Computed values

[r2SCAN] Ti2Cu4Zn (#71): enthalpy of formation = -0.08 eV per atom
[r2SCAN] Mg2Fe3Sn (#166): enthalpy of formation = 0.10 eV per atom
[r2SCAN+rVV10] CsUOBr4 (C2/m): enthalpy of formation = -2.10 eV per atom
[r2SCAN] NiRh5Zn6 (#71): enthalpy of formation = -0.41 eV per atom